Calculations on Ni₈Pt₂Co [C2/m] with SevenNet-0 (machine-learned potential) yield a lowest zone-center optical phonon frequency (negative if imaginary) of 87.29 cm⁻¹. Calculations on PdNiCo₂ [P4/nmm] with EAM (force field) yield a lowest zone-center optical phonon frequency (negative if imaginary) of 72.93 cm⁻¹.